O substituting for N at the Σ5 (310)[001] symmetric tilt grain boundary in rock-salt TiN, N-site substitution at the site of greatest compression, GB area per solute 0.57 nm² by r2SCAN (remark: not checked against measurements) -> energy of the segregated solute minus that of the solute on a substitutional site in bulk TiN 0.31 eV